Simulation summary

Formula  Space group  System  Functional  Remark  Core-level P 2p binding-energy shift (relative to the perfect crystal) [eV]
zinc-blende GaP  F-43m  Be on Ga's site, charge -1, atom: P with 1 Be at 2.21 Å and 3 Ga at 2.35 Å, 2.2 Å from the defect  HSE06 ΔSCF on r2SCAN geometries  such values missed their lab check, which had only other elements; one k-point can split like atoms by about 0.3 eV  -0.56